r2SCAN predicts that a trivalent silicon defect bonded to three oxygen atoms near the SiO2/Si(001) interface in model 3 (3.6 Å into the amorphous SiO2 from interface 2, total charge 0, reaction: Si-H + HCl → Si-Cl + H2) (remark: one path at one site in one model; not checked against measurements) has an initial-state energy E_IS referenced to the isolated neutral passivated dangling bond and HCl(g) of -0.08 eV, a relative energy of the transition structure (zero: neutral passivated defect alone + gaseous HCl) of 1.50 eV, an E_final − [E(isolated neutral passivated site) + E(HCl, gas)] of -0.57 eV and an E(separated products) − E(separated reactants) of -0.87 eV.